* transfer of one chlorine atom from SiH3Cl* to the surface, leaving SiH3*, on CoSi(100) (Co/Si-terminated, 4.3 preadsorbed PF3/nm²), A = 1.17 nm²: RPBE//rev-vdW-DF2 reverse activation barrier from the separately adsorbed products 1.07 eV, energy of the transition state relative to the gas-phase reactant 1.13 eV, energy of the transition state less that on the clean surface, both relative to the gas 1.49 eV